DFT results

When rhombohedral scandium zinc indium oxide ScZn3InO6 (space group R3m, rhombohedral) (under 8 GPa pressure) is calculated with evGW0@r2SCAN, the calculated smallest direct gap is 3.530 eV.

When rhombohedral Ba2SrH3O3Br3 (space group R3, rhombohedral) (under uniaxial strain of -1% in the [11-20] direction) is calculated with PBEsol, the calculated smallest direct gap is 4.123 eV.

When orthorhombic ordered CuGa0.5Al0.5O2 (space group Pnnm, orthorhombic) is calculated with PBE0, the calculated smallest direct gap is 3.860 eV.

When Ca4GeTe5 (space group I4/mmm) is calculated with DD-RSH-CAM, the calculated smallest direct gap is 1.469 eV.

When MgCu2HfTe4 (space group I-42m) (-1% biaxial strain in the (001) plane) is calculated with LC-ωPBE, the calculated smallest direct gap is 6.257 eV.

We ran B1WC on trigonal ordered Rb0.5K0.5AgTe (space group P-3m1, trigonal) and found that its calculated smallest direct gap is 1.401 eV.

When KAg2PO3S (space group Cm) (on the lattice of KNa2PO3S) is calculated with M05-2X, the calculated smallest direct gap is 6.482 eV.

We ran Hartree-Fock on In5PSb4 (space group Imm2) and found that its calculated smallest direct gap is 5.288 eV.